{"formula": "ZrS2", "sg": "Fd-3m", "case": "(001) surface, 10.3 Å film", "xc": "r²SCAN", "E_surf [J m-2]": 0.5}
{"formula": "VW3CN3", "sg": "P3m1", "case": "(11-20) surface, 4.3 Å film", "xc": "HSE", "remark": "doubtful: it includes the strain energy of another functional's geometry", "E_surf [J m-2]": 3.0}
{"formula": "monoclinic RuSeTe(100) surface", "sg": "P2_1/c", "case": "t_film = 12.3 Å", "xc": "LAK", "remark": "doubtful: it includes the strain energy of another functional's geometry", "E_surf [J m-2]": 0.7}
{"formula": "hexagonal GeRuTa(11-20) surface", "sg": "P-6m2", "case": "t_film = 6.4 Å", "xc": "r2SCAN+rVV10", "remark": "doubtful: it includes the strain energy of another functional's geometry", "E_surf [J m-2]": 2.6}
{"formula": "CaLaS2", "sg": "P4/mmm", "case": "(110) surface, 8.6 Å film", "xc": "HSE", "remark": "doubtful: it includes the strain energy of another functional's geometry", "E_surf [J m-2]": 0.5}
{"formula": "monoclinic Ag5Pt7(100) surface", "sg": "P2/m", "case": "t_film = 17.8 Å", "xc": "HSE12s", "remark": "doubtful: it includes the strain energy of another functional's geometry", "E_surf [J m-2]": 1.5}
{"formula": "rhombohedral FGeSr(11-20) surface", "sg": "R-3m", "case": "t_film = 8.1 Å", "xc": "MS0", "remark": "doubtful: it includes the strain energy of another functional's geometry", "E_surf [J m-2]": 0.7}
{"formula": "tetragonal BaSr(001) surface", "sg": "I4_1/amd", "case": "t_film = 9.6 Å", "xc": "r²SCAN", "E_surf [J m-2]": 0.4}
{"formula": "HgGeSb2", "sg": "I-42d", "case": "(110) surface, 9.0 Å film", "xc": "HSE", "remark": "doubtful: it includes the strain energy of another functional's geometry", "E_surf [J m-2]": 0.4}
{"formula": "trigonal Rb2S4ScY(11-20) surface", "sg": "P-3m1", "case": "t_film = 7.8 Å", "xc": "GGA-PBEsol", "E_surf [J m-2]": 0.6}
{"formula": "orthorhombic MgO5Si2(001) surface", "sg": "Cmcm", "case": "t_film = 4.8 Å", "xc": "SevenNet-l3i5+D3(BJ) (machine-learned potential)", "E_surf [J m-2]": 1.1}
{"formula": "TiNbV", "sg": "P4/nmm", "case": "(110) surface, 8.9 Å film", "xc": "SCAN+rVV10", "remark": "doubtful: it includes the strain energy of another functional's geometry", "E_surf [J m-2]": 2.4}
{"formula": "orthorhombic Cu2GeS2Se2Zn(110) surface", "sg": "Pmn2_1", "case": "t_film = 10.0 Å", "xc": "DFT-LDA", "remark": "doubtful: it includes the strain energy of another functional's geometry", "E_surf [J m-2]": 0.4}
{"formula": "tetragonal InIr2Ti(110) surface", "sg": "P4/mmm", "case": "t_film = 6.3 Å", "xc": "mBEEF", "remark": "doubtful: it includes the strain energy of another functional's geometry", "E_surf [J m-2]": 2.0}
{"formula": "orthorhombic Mo3Ta3V2(010) surface", "sg": "Immm", "case": "t_film = 6.7 Å", "xc": "GGA-PBEsol", "E_surf [J m-2]": 2.9}
{"formula": "trigonal Hf2N4Zr3(10-11) surface", "sg": "P-3m1", "case": "t_film = 8.2 Å", "xc": "DFT-LDA", "remark": "doubtful: it includes the strain energy of another functional's geometry", "E_surf [J m-2]": 2.6}
{"formula": "monoclinic Po2SeTl6(001) surface", "sg": "C2/m", "case": "t_film = 8.2 Å", "xc": "PET-MAD-S 1.6 (machine-learned potential)", "E_surf [J m-2]": 0.3}
{"formula": "cubic GaNi2Sc(110) surface", "sg": "Fm-3m", "case": "t_film = 10.5 Å", "xc": "r²SCAN", "E_surf [J m-2]": 1.5}
{"formula": "monoclinic Cu2I3(010) surface", "sg": "Cc", "case": "t_film = 18.4 Å", "xc": "SevenNet-0 (machine-learned potential)", "E_surf [J m-2]": 0.1}
{"formula": "LaRh2Si2N", "sg": "I4/mmm", "case": "(100) surface, 6.0 Å film", "xc": "SOGGA", "remark": "doubtful: it includes the strain energy of another functional's geometry", "E_surf [J m-2]": 2.1}
{"formula": "orthorhombic Cl4CsCu2Tl(010) surface", "sg": "I222", "case": "t_film = 4.0 Å", "xc": "DFT-LDA", "remark": "doubtful: it includes the strain energy of another functional's geometry", "E_surf [J m-2]": 0.2}
{"formula": "tetragonal BrCl3Cs4(100) surface", "sg": "I4/mmm", "case": "t_film = 10.5 Å", "xc": "PBEsol+D3", "remark": "doubtful: it includes the strain energy of another functional's geometry", "E_surf [J m-2]": 0.2}
{"formula": "monoclinic KNaO2Zn(001) surface", "sg": "C2/c", "case": "t_film = 4.4 Å", "xc": "HSE", "E_surf [J m-2]": 0.5}
{"formula": "monoclinic CaI4Li2(110) surface", "sg": "C2/m", "case": "t_film = 4.3 Å", "xc": "r²SCAN", "E_surf [J m-2]": 0.2}
{"formula": "orthorhombic NbTi5Zn6(001) surface", "sg": "Immm", "case": "t_film = 17.8 Å", "xc": "r²SCAN", "remark": "doubtful", "E_surf [J m-2]": 1.8}
{"formula": "rhombohedral RbS2Sc(11-20) surface", "sg": "R-3m", "case": "t_film = 11.4 Å", "xc": "DFT-LDA", "E_surf [J m-2]": 0.7}
{"formula": "Ga5PAs3Sb", "sg": "Imm2", "case": "(010) surface, 8.1 Å film", "xc": "SevenNet-0 (machine-learned potential)", "E_surf [J m-2]": 0.5}
{"formula": "Hf2CuGe", "sg": "P21/m", "case": "(010) surface, 5.6 Å film", "xc": "GGA-PBEsol", "E_surf [J m-2]": 2.1}
{"formula": "hexagonal NbNi3(10-10) surface", "sg": "P6_3/mmc", "case": "t_film = 8.8 Å", "xc": "HSE", "remark": "doubtful: it includes the strain energy of another functional's geometry", "E_surf [J m-2]": 2.4}
{"formula": "tetragonal BaPt4Si4(100) surface", "sg": "I4/m", "case": "t_film = 16.9 Å", "xc": "r²SCAN", "E_surf [J m-2]": 1.3}
{"formula": "tetragonal Ag2InY3(110) surface", "sg": "P4/mmm", "case": "t_film = 7.6 Å", "xc": "r2SCAN+SOC", "remark": "doubtful: it includes the strain energy of another functional's geometry", "E_surf [J m-2]": 1.1}
{"formula": "orthorhombic Mg2SSe(010) surface", "sg": "Pmmn", "case": "t_film = 21.3 Å", "xc": "SevenNet-0 (machine-learned potential)", "E_surf [J m-2]": 0.3}